crystal	symmetry	system	functional	density ρ [g/cm^3]	nearest-neighbor distance averaged over all atoms [Å]	minimum distance from Sb to its nearest neighbors [Å]	largest Sb–ligand distance in the first coordination shell [Å]	mean transverse normal strain [%]
Ga$_{4}$Sb$_{3}$As	P$\bar{4}$3m	+1% [001] uniaxial strain	PBEsol	5.481	2.562	2.635	2.637	-0.316